Calculated properties

crystal, case, method, remark, result
CH2CH2I(ads) → CH2CHI(ads) + H(ads) on the Ir(111) surface, -, optB88-vdW//rev-vdW-DF2, the same calculation in rev-vdW-DF2 missed its lab check, activation energy from the adsorbed reactant 1.27 eV
cubic zinc-blende AlN with 41.7% of the cations substituted by Sc, "fully relaxed, single Al28Sc20N48 SQS", PBEsol, not checked against measurements, energy relative to the wurtzite phase 147.2 meV per formula unit
"initially bare Pt(111), after adsorbing 7.5 I per nm²", "reaction 1/2 I2(g) → I(surface), 0.80 nm² cell", r2SCAN+rVV10, "this method missed its lab check; a rebuilt layer, which a real surface needn't reach; r2SCAN+rVV10's magnetism here may be an artefact", mean reaction energy between zero coverage and this coverage -1.43 eV; mean reaction energy between 5.0 nm⁻² and this coverage -0.53 eV
amorphous Al2O3 with 7.2 OH per 100 Å² of surface, "full inhibitor layer of pentanenitrile (bound by BuCN + H* → C5H10N*), A = 1.11 nm², θ = 4.5 molecules nm⁻²", optB88-vdW//r2SCAN+rVV10, r2SCAN+rVV10 missed its lab check on layers' densities and losses; one patch of a glass that a learned potential made; sensitive to the site; the slab has a lower form; this layer may not form, average reaction energy per molecule -1.18 eV; ΔE_r of re-attaching the weakest-held molecule -0.91 eV
"undercoordinated C site (three Si neighbors, one dangling bond) to which F has been added near the boundary between Al2O3 and 4H-SiC(0001)", "1.0 Å inside 4H-SiC from interface 2, Al2O3/4H-SiC on the (000-1) C face", HSE06, one site in one model; the passivant doesn't stay bonded at the defect; the defect moves or rebonds away from this site; this method missed its lab check, "C-13 Fermi-contact coupling constant of the atom with the highest spin density, charge state -1 97.7 MHz"
4H-carborundum, "V_{Si}–V_{Si}, both defects at cubic (k) sites of the Si sublattice, net magnetic moment 2 μB when the charge is 0 and 3 μB when it is -1", DD-r2SCAN, the same atoms are lower as another defect; the spin is unsure; may be a broken-symmetry spin state; such values missed their lab check, emission FWHM at 0 K for electron capture in charge state 0 0.34 eV; emission FWHM at 0 K for hole capture in charge state -1 0.42 eV
amorphous Si3N4 with surface densities of 4.3 NH2 and 4.3 NH per nm², "reaction N-H* + MoO2Cl2 → N-MoO2Cl* + HCl at a full inhibitor layer of methanesulfonic acid (bound by MeSO3H + NH2* → CH3SO3* + NH3; 3.4 per nm²), less one molecule per cell,, in-plane cell area 1.16 nm²", ωB97M-V//r2SCAN+rVV10, not checked against measurements; its edge-sharing tetrahedra may be unusually reactive; one patch of a glass that a learned potential made; the slab has a lower form, ΔE‡ relative to the separated reactants 0.68 eV; transition-state energy relative to the adsorbed state 1.73 eV; energy of the adsorbed products relative to the separated reactants -0.18 eV; reaction energy from the separated reactants to the separated products 0.16 eV
monoclinic (P21/c) Hf0.5Zr0.5O2 with Sr on 6.25% of the cation sites and compensating vacancies on 3.12% of the O sites, "stress-free, one quasi-random Hf15Zr15Sr2O62 cell", LDA, not checked against measurements, ΔE relative to the polar Pca2_1 phase -18.1 meV per formula unit